Simulation summary

vacancy-compensated Gd-doped ZrO2 in the antipolar Pbca structure, 12.5% Gd on cation sites, 3.12% V_O on O sites (epitaxially strained to the (111) plane of the polar phase at 0% biaxial strain, in its own lowest-energy orientation, single Zr28Gd4O62 SQS) was studied in r²SCAN+rVV10, where its effective coordination number of Gd equals 6.8, its mean bond distance of Gd to its bonded neighbours equals 2.321 Å, its effective coordination number of Zr equals 6.6, its mean bond distance of Zr to its bonded neighbours equals 2.142 Å, its effective coordination number of O equals 3.4 and its mean bond distance of O to its bonded neighbours equals 2.154 Å.